When TiNb2Al9 (P-3m1) is calculated with r2SCAN, the calculated VBM–CBM gap is 0.00 eV.

We ran HSE06 on Cu₃AsS₄ (P-43m, no. 215) ((001)-plane biaxial strain: +0.8%) (remark: doubtful) and found that its calculated VBM–CBM gap is 0.37 eV. When unstrained Cu3AsS4 (phase not stated) is measured, the band gap is 1.24 eV (298 K).